Calculated properties

Cu2LiS4Ta in P-42m / DFT-HSE06 / volume 23.5 Å³ per atom